First-principles data

* Ga2NAs in P3m1, (11-20) surface, 5.4 Å film: PBE+D3(BJ) calculated band gap 0.5 eV
* NTa (101̄0) surface in P6̄2m, 16.5 Å film: DFT-PBEsol density of states within about 0.2 eV of the Fermi level 0.250 states/eV per atom
* Sc3In2N5 in R-3m: DFT (LDA) calculated widest gap near the Fermi level 1.102 eV, calculated gap between filled and empty levels 1.102 eV
* AuCuHf₂Zr₂ (100) surface in C2/m, 5.6 Å film: DFT-PBEsol work function 3.9 eV
* Ga₃PSb₂ in Cm: PET-MAD-S 1.6 (machine-learned potential) volume 26 Å³/atom
* orthorhombic B₂Ru (100) surface, 7.1 Å film: DFT-PBEsol surface energy 3.0 J/m2
* MoS₃TeW in P3m1, neutral Mo-on-W antisite (Mo_W), 24-atom cell, from the pure elements: DFT-PBE (remark: doubtful: it includes the strain energy of another functional's geometry) formation energy -0.4 eV
* Ge6S3Se2Te in P3m1, neutral O interstitial, 36-atom cell, from the pure elements: MACE-MPA-0 (machine-learned potential) formation energy -1.9 eV
* CoFeTi₂ in P4/mmm: DFT-PBEsol volume 13 Å³/atom
* In4AsSb3 in P-43m: PBE+D3(BJ) volume 33 Å³/atom
* AlGaS₃ in R3c: DFT-PBEsol lattice constant a 6.073 Å, lattice constant c 16.43 Å
* smithsonite (ZnCO3) in R-3c, neutral O interstitial, 40-atom cell: DFT (r2SCAN) largest shift of a host atom 0.732 Å